Simulation summary

At the r2SCAN level, TiRu4 (I4/m) shows a mean atomic volume of 14.0 Å^3/atom. At the r2SCAN level, Cu₅Sc (F4̄3m) shows a mean atomic volume of 13.2 Å^3/atom. According to optB88-vdW, NiCuBa₂O₄ (C2/m) has a largest atomic spin magnetic moment of 0.446 μB. At the MS0 level, Cu2AgSbTe4 (C2/m) shows a mean atomic volume of 24.7 Å^3/atom. At the r2SCAN level, Au₂SrGeS₂Se₂ (C2) (remark: without LO-TO splitting) shows a highest optical phonon frequency at Γ of 375 cm⁻¹. According to PBEsol, V₂W (Fd3̄m) has an electronic DOS in a window of about ±0.2 eV centered on the Fermi energy of 0.543 states/eV per atom, a VRH shear modulus G of 100.4 GPa, a modulus of elasticity (Hill average) of 265.7 GPa, a c11 of 393.4 GPa, a c12 of 179.4 GPa and a c44 of 96.22 GPa. At the PBEsol level, LuSc3O6 (R3) (remark: doubtful) shows a harmonic mean of the directional hole effective masses of 1.908 m_e. At the r2SCAN level, SrSc2S4 (I422) (on the lattice of SrAl2S4) shows an average nearest-neighbor distance ⟨dNN⟩ of 2.509 Å and an average Sc-site bond length (4 nearest neighbors) of 2.407 Å.